{"formula": "W-Cr compound WCr", "case": "thin (001)-oriented layer, ~12 Å thick", "xc": "DFT (r2SCAN)", "density of electronic states g(E) within roughly 0.2 eV on either side of the Fermi level [states/eV per atom]": 0.953}
{"formula": "Pt-Zn-Al compound Pt5Zn2Al", "sg": "Pbam", "case": "(100)-oriented surface, 13.5 Å thick layer", "xc": "hybrid DFT (HSE06)", "density of electronic states g(E) within roughly 0.2 eV on either side of the Fermi level [states/eV per atom]": 0.309}
{"formula": "Pd2Ni3GeSi3", "sg": "Amm2", "case": "(010)-oriented surface, 10.7 Å thick layer", "xc": "DFT (PBEsol)", "density of electronic states g(E) within roughly 0.2 eV on either side of the Fermi level [states/eV per atom]": 0.406}
{"formula": "Co5Si (cobalt silicide)", "sg": "P4/mmm", "case": "(110)-oriented surface, 3.6 Å thick layer", "xc": "hybrid DFT (HSE06)", "remark": "doubtful: the cells may be in different spin or electronic states, so their differences needn't come from the stated change", "density of electronic states g(E) within roughly 0.2 eV on either side of the Fermi level [states/eV per atom]": 0.211, "degree of spin polarisation around EF [%]": 10.17, "largest single-site spin moment (m_max) [μB]": 2.179}